Computed values

| Compound | Symmetry | System | Method | Remark | Result |
|---|---|---|---|---|---|
| Ba2Sr4Te5S | P-1, #2 | - | HSE | - | average volume per atom 37.9 Å³ per atom |
| Cr5Al | P4/mmm, #123 | (110) surface plane, 8.1 Å slab | r2SCAN+rVV10 | doubtful | magnetic moment 1.72 Bohr magnetons per atom |
| Be2BO3F | R-3c, #167 | O-site H, 1 of 18 replaced | r²SCAN | - | total spin moment per cell 1 μ_B; largest single-site spin moment (m_max) 0.042 μ_B |
| V6RhCo | Pm-3, #200 | neutral Co on the vanadium site, 32-atom host supercell | BEEF-vdW | - | average DOS within approximately ±0.4 eV of the Fermi level 1.128 states/eV per atom |
| Ti3Fe2Ru4Si3 | Imm2, #44 | - | rev-vdW-DF2 | - | mixing enthalpy with respect to Fm-3m TiFe2Si and Fm-3m TiRu2Si 30.54 meV per atom |
| Cr12CoRu3 | Fm-3, #202 | - | GGA-PBEsol | - | average volume per atom 11.7 Å³ per atom |
| L12 TiPt3 | - | Ti-site Nb, 1 of 8 replaced | r2SCAN+SOC | - | average DOS within approximately ±0.4 eV of the Fermi level 0.844 states/eV per atom |
| RuCoCu2Al6 | P3m1, #156 | neutral Al on the Ru site, 40-atom host supercell | AM05 | - | average DOS within approximately ±0.4 eV of the Fermi level 0.293 states/eV per atom |
| Fe5Al6 | C2/m | Ni substituting for Fe (8-fold site), 1 in 15 | vdW-DF2 | - | average DOS within approximately ±0.4 eV of the Fermi level 0.922 states/eV per atom; spin polarization near the Fermi level -34.68 %; total spin moment per cell 8.469 μ_B; largest single-site spin moment (m_max) 1.912 μ_B |
| Y4AuCu2Zn | R-3m, #166 | Au-site Cd, 1 of 4 replaced | optB88-vdW | - | average DOS within approximately ±0.4 eV of the Fermi level 0.793 states/eV per atom |
| Cs4RhO4 | I4/m, #87 | (100) surface plane, 17.2 Å slab | HSE | not the ground state | largest single-site spin moment (m_max) 1.546 μ_B |
| MgZnW2N4 | Imm2, #44 | - | HSE | - | computed band-gap energy 1.22 eV |
| Fe2GeSi | P4/mmm | (110) surface, 9.9 Å film | HSE | - | electron work function 4.81 eV |
| SnGeSe4 | P-42c | (101) surface, 15.1 Å film | r2SCAN+D3(BJ) | - | E_vac − E_VBM 5.33 eV |
| ZrNbW4 | F-43m, #216 | Zr-site Ta, 1 of 4 replaced | r²SCAN | - | unit-cell parameter a 7.532 Å; average distance from the dopant site to its 16 nearest neighbors 3.146 Å; atomic volume change ΔΩ/Ω0 -0.811 % |
| Sr2FePtSn6 | Amm2 | - | BEEF-vdW | - | average volume per atom 26.6 Å³ per atom |
| BaMg4Ge3 | P4/mmm, #123 | neutral Mg vacancy defect, 32-atom host supercell | r2SCAN+SOC | - | average DOS within approximately ±0.4 eV of the Fermi level 0.216 states/eV per atom |
| GeO | - | 2D sheet | HISS | - | conduction band minimum below the vacuum level 2.51 eV |
| haydeeite (MgH6Cu3O6Cl2) | - | neutral interstitial Cl, 36-atom supercell, elemental reference states | PET-OMat-S (machine-learned potential) | - | formation enthalpy 0.13 eV |
| Sr2TiAlO6 | Fm-3m, #225 | neutral Sr vacancy defect, 40-atom supercell, elemental reference states | r²SCAN | - | formation enthalpy 10.04 eV |
| AgAl3 | Pmmn, #59 | (010) surface plane, 8.0 Å slab | WC | - | electron work function 4.41 eV |
| Cu2MnSiS4 | I-42m, #121 | Si-site In, 1 of 5 replaced | vdW-DF2 | - | total spin moment per cell 24 μ_B; largest single-site spin moment (m_max) 4.156 μ_B |
| CdGa4O7 | C2/c, #15 | neutral interstitial O, 24-atom supercell, elemental reference states | r²SCAN | - | formation enthalpy 1.71 eV |
| Sn2GeSi2 | C2/m | (110) surface, 8.2 Å film, hydrogen-capped | HSE | - | conduction band minimum below the vacuum level 3.15 eV |
| NiAgIn2 | Imm2 | (010) surface, 10.8 Å film | r²SCAN | doubtful: the cell's symmetry or starting geometry may have kept it from a lower structure | γ_surf 1.02 J/m^2 |
| Ti4FeZn | P4/mmm, #123 | neutral Fe vacancy defect, 24-atom supercell, elemental reference states | HSE | doubtful: it includes the strain energy of another functional's geometry | formation enthalpy 1.11 eV |
| Nb2MoRu | Fm-3m, #225 | neutral N interstitial, 32-atom supercell, elemental reference states | OFR2 | doubtful: it includes the strain energy of another functional's geometry | formation enthalpy -0.71 eV |
| Ta8Nb5 | P-1, #2 | (100) surface plane, 15.7 Å slab | HSE03 | doubtful: it includes the strain energy of another functional's geometry | γ_surf 2.61 J/m^2 |
| Rh2Cu2Zn3 | R-3m, #166 | - | r²SCAN | - | formation energy -0.25 eV per atom |
| In2FeCo9N3 | P-3m1, #164 | - | GGA-PBEsol | - | magnetic moment 0.81 Bohr magnetons per atom |
| Hf2ZrSnSe8 | P2/m, #10 | Se-site Cl (site 2 of 4), 1 of 16 replaced | HSE06+D3(BJ) | doubtful: it includes the strain energy of another functional's geometry | substitution energy -1.15 eV |
| tetragonal AgInSe2 | - | (110) surface plane, 10.7 Å slab | GGA-PBEsol | - | E_vac − E_VBM 5.62 eV |